Calculated properties

1. strontium molybdate(IV) in Imma, orthorhombic, [100], [001] shear strain component = +2.25%: hybrid DFT (HSE06) (remark: doubtful) density of states within about 0.2 eV of the Fermi energy 0.344 states/eV per atom, energy relative to the unstrained structure 2.090 meV/atom, tangential stress 2.551 GPa